Computed values

gas-phase reaction Ir(acac)(CO)2 + H2 → IrH(CO)2 + Hacac, acac: acetylacetonato / CCSD(T)//PBE0-D3(BJ) (remark: not checked against measurements; the saddle lies below the separated products; oxidative addition wasn't searched) / one-step enthalpic barrier at 298 K, measured from the isolated reactants: 135.9 kJ mol⁻¹
gas-phase reaction SiCl(CH3)3 + B(OH)(OSiH3)2 → Si(CH3)3(OB(OSiH3)2) + HCl, second reactant: a molecular model of boron's hydroxyl; surface modeled: silica / PW6B95-D3(BJ)//ωB97X-D3(BJ) (remark: not checked against measurements) / enthalpy of activation at 298 K (singlet pathway, from separated reactants): 121.1 kJ mol⁻¹
gas-phase reaction Mg(OMe)2 + NH3 → Mg(NH2)(OMe) + MeOH / PBE0-D3(BJ) (remark: not checked against measurements; the saddle lies below the separated products; the reactants first form a complex; the barrier from the reactants' complex may be much higher) / one-step enthalpic barrier at 298 K, measured from the isolated reactants: -41.4 kJ mol⁻¹ / ΔS‡ (298 K, 1 bar), one step, relative to separated reactants: -132 J/(mol K)
gas-phase reaction S(OtBu)2 → S(OH)(OtBu) + Me2C=CH2 / CCSD(T)//PBE0-D3(BJ) (remark: not checked against measurements) / ΔH^‡(298 K), single step: 220.8 kJ mol⁻¹
gas-phase reaction TiCp2Me2 + H2O → TiCpMe2(OH) + CpH / CCSD(T)//PBE0-D3(BJ) (remark: not checked against measurements; the barrier from the reactants' complex may be much higher) / one-step enthalpic barrier at 298 K, measured from the isolated reactants: 110.0 kJ mol⁻¹
the gas-phase reaction Hf(CH3)2Cp2 + cyclo[NHSiH2NHSiH2] → Hf(cyclo[NSiH2NHSiH2])(CH3)Cp2 + CH4, second reactant: a molecular model of a silazane ring of two Si; surface modeled: silicon nitride / ωB97M-V//ωB97X-D3(BJ) (remark: not checked against measurements; a structure keeps a stray imaginary mode) / enthalpy of activation at 298 K (singlet pathway, from separated reactants): 46.8 kJ mol⁻¹
gas-phase reaction Hf(OiPr)4 → Hf(OH)(OiPr)3 + propene / ωB97M(2)//PBE0-D3(BJ) (remark: not checked against measurements) / ΔH^‡(298 K), single step: 266.7 kJ mol⁻¹
the gas-phase reaction Ta(NtBu)(NMe2)3 + H2 → Ta(NtBu)H(NMe2)2 + HNMe2 / CCSD(T)//PBE0-D3(BJ) (remark: not checked against measurements) / one-step enthalpic barrier at 298 K, measured from the isolated reactants: 108.1 kJ mol⁻¹
gas-phase reaction SnH3(NEtMe) → SnH3(NHMe) + C2H4 / PBE0-D3(BJ) (remark: not checked against measurements) / ΔH^‡(298 K), single step: 250.0 kJ mol⁻¹ / activation entropy ΔS‡ at T = 298 K and p = 1 bar for a single step: 0 J/(mol K)
gas-phase reaction Ru(chd)(CO)2 + C6H5OH → RuH(OC6H5)(chd)(CO)2, second reactant: a molecular model of a phenolic hydroxyl; surface modeled: an oxidised carbon mask, or a resist; chd: 1,3-cyclohexadiene / PBE0-D3(BJ)//ωB97X-D3(BJ) (remark: not checked against measurements) / enthalpy of activation at 298 K (singlet pathway, from separated reactants): 79.3 kJ mol⁻¹
the gas-phase reaction MoCp(allyl)(CO)2 + NH3 → MoCp(NH2)(CO)2 + propene / ωB97M(2)//PBE0-D3(BJ) (remark: not checked against measurements; the barrier from the reactants' complex may be much higher) / one-step enthalpic barrier at 298 K, measured from the isolated reactants: 129.9 kJ mol⁻¹
gas-phase reaction GeH3(OMe) → GeH2 + MeOH / r2SCAN-D4//PBE0-D3(BJ) (remark: not checked against measurements) / ΔH^‡(298 K), single step: 214.1 kJ mol⁻¹
gas-phase reaction SiMe3Cl + HF → SiMe2FCl + CH4 / ωB97M(2)//PBE0-D3(BJ) (remark: not checked against measurements; the barrier from the reactants' complex may be much higher) / one-step enthalpic barrier at 298 K, measured from the isolated reactants: 140.7 kJ mol⁻¹
gas-phase reaction ZnH(NiPr2) → ZnH(NHiPr) + propene / PBE0-D3(BJ) (remark: not checked against measurements) / ΔH^‡(298 K), single step: 254.8 kJ mol⁻¹ / activation entropy ΔS‡ at T = 298 K and p = 1 bar for a single step: 0 J/(mol K)
gas-phase insertion reaction of SiCl₂ with SiH₂I₂ giving SiHCl₂SiHI₂ / PW6B95-D3(BJ)//ωB97X-D3(BJ) (remark: the same calculation in ωB97M-V missed its lab check on activation energies) / enthalpy of activation at 298 K (singlet pathway, from separated reactants): 50.6 kJ mol⁻¹
metathesis reaction SiHCl₃ + SiH₂I₂ → SiHCl₂I + SiH₂ClI in the gas phase / PW6B95-D3(BJ)//ωB97X-D3(BJ) (remark: not checked against measurements) / enthalpy of activation at 298 K (singlet pathway, from separated reactants): 150.7 kJ mol⁻¹
the gas-phase reaction Nb(OiPr)5 → Nb(OH)(OiPr)4 + propene / PBE0-D3(BJ) (remark: not checked against measurements) / ΔH^‡(298 K), single step: 223.5 kJ mol⁻¹ / activation entropy ΔS‡ at T = 298 K and p = 1 bar for a single step: -3 J/(mol K)
gas-phase reaction WF6 + cyclo[NHSiH2NHSiH2] → W(NHSiH2NHSiH2F)F5, second reactant: a molecular model of a silazane ring of two Si; surface modeled: silicon nitride / ωB97M-V//ωB97X-D3(BJ) (remark: not checked against measurements; a structure keeps a stray imaginary mode) / enthalpy of activation at 298 K (singlet pathway, from separated reactants): -5.1 kJ mol⁻¹
gas-phase reaction Ga(Me-amd) + H2O → Ga(OH) + HMe-amd, Me-amd: N,N'-dimethylacetamidinato / r2SCAN-D4//PBE0-D3(BJ) (remark: not checked against measurements; the saddle lies below the separated products; the reactants first form a complex; the barrier from the reactants' complex may be much higher) / one-step enthalpic barrier at 298 K, measured from the isolated reactants: -29.0 kJ mol⁻¹
gas-phase formation of CrO₂(SiH₃)Cl and HCl from CrO₂Cl₂ and SiH₄ by silylation / r2SCAN-D4//ωB97X-D3(BJ) (remark: not checked against measurements; a lower saddle may exist) / enthalpy of activation at 298 K (singlet pathway, from separated reactants): 160.4 kJ mol⁻¹
gas-phase formation of SiH₃SiBr₃ and SiH₃Br from SiBr₄ and Si₂H₆ by silylation / PBE0-D3(BJ)//ωB97X-D3(BJ) (remark: not checked against measurements) / enthalpy of activation at 298 K (singlet pathway, from separated reactants): 229.0 kJ mol⁻¹
gas-phase reaction In(OiPr)3 + H2S → In(OiPr)2(SH) + iPrOH / PBE0-D3(BJ) (remark: not checked against measurements; the reactants first form a complex; the barrier from the reactants' complex may be much higher) / one-step enthalpic barrier at 298 K, measured from the isolated reactants: -50.5 kJ mol⁻¹ / ΔS‡ (298 K, 1 bar), one step, relative to separated reactants: -153 J/(mol K)
gas-phase reaction BEt3 + NH3 → BEt2(NH2) + C2H6 / PBE0-D3(BJ) (remark: not checked against measurements; the barrier from the reactants' complex may be much higher) / one-step enthalpic barrier at 298 K, measured from the isolated reactants: 75.8 kJ mol⁻¹ / ΔS‡ (298 K, 1 bar), one step, relative to separated reactants: -158 J/(mol K)
the gas-phase reaction SiHBr3 → SiBr2 + HBr / rev-vdW-DF2//PBE0-D3(BJ) (remark: the same calculation in ωB97M-V missed its lab check on main-group barriers) / ΔH‡_298 (single step): 205.1 kJ mol⁻¹
the gas-phase reaction HfI4 + cyclo[OSiH2OSiH2OSiH2OSiH2] → Hf(OSiH2OSiH2OSiH2OSiH2I)I3, second reactant: a molecular model of a siloxane ring of four Si; surface modeled: silica / PW6B95-D3(BJ)//ωB97X-D3(BJ) (remark: not checked against measurements; another of the model's groups binds in the highest saddle, which may lie too low) / enthalpy of activation at 298 K (singlet pathway, from separated reactants): 14.8 kJ mol⁻¹
gas-phase reaction BH2N(CH3)2 → BN(CH3)2 + H2 / RPBE//PBE0-D3(BJ) (remark: the same calculation in ωB97M-V missed its lab check on main-group barriers) / ΔH‡_298 (single step): 352.5 kJ mol⁻¹
gas-phase reaction Co(acac)2 + HF → CoF(acac) + Hacac, acac: acetylacetonato / ωB97M(2)//PBE0-D3(BJ) (remark: not checked against measurements; the saddle lies below the separated products; the barrier from the reactants' complex may be much higher) / one-step enthalpic barrier at 298 K, measured from the isolated reactants: 11.1 kJ mol⁻¹
the gas-phase reaction TiCp(OMe)3 + HF → TiCpF(OMe)2 + MeOH / PBE0-D3(BJ) (remark: not checked against measurements; the reactants first form a complex; the barrier from the reactants' complex may be much higher) / one-step enthalpic barrier at 298 K, measured from the isolated reactants: -14.3 kJ mol⁻¹ / ΔS‡ (298 K, 1 bar), one step, relative to separated reactants: -166 J/(mol K)
gas-phase reaction ZnH(NiPr2) → Zn + HNiPr2 / r2SCAN-D4//PBE0-D3(BJ) (remark: not checked against measurements) / ΔH^‡(298 K), single step: 237.1 kJ mol⁻¹
the gas-phase abstraction Cu(dmap)2 + H → Cu(CH3N(CH2)CH2CH(CH3)O)(dmap) + H2, dmap: 1-dimethylamino-2-propoxide / ωB97M-V//ωB97X-D3(BJ) (remark: this method missed its lab check on activation energies; spin-contaminated) / enthalpy of activation at 298 K (singlet pathway, from separated reactants): 32.7 kJ mol⁻¹
gas-phase reaction Rh(EtCp)(chd) → Rh(cyclo[CH2CHCHCHCHCH]) + cyclo[C(CH2CH3)CHCH2CHCH], chd: 1,3-cyclohexadiene / ωB97M(2)//PBE0-D3(BJ) (remark: the same calculation in ωB97M-V missed its lab check on main-group barriers; the saddle lies below the separated products; a bond opens before this saddle, over an unknown barrier) / ΔH‡_298 (single step): 309.1 kJ mol⁻¹
metathesis reaction MoOCl₄ + Si₂H₆ → MoH(O)Cl₃ + SiH₃SiH₂Cl in the gas phase / r2SCAN-D4//ωB97X-D3(BJ) (remark: not checked against measurements; part of the path wasn't followed, so the barrier may be higher) / enthalpy of activation at 298 K (singlet pathway, from separated reactants): 76.2 kJ mol⁻¹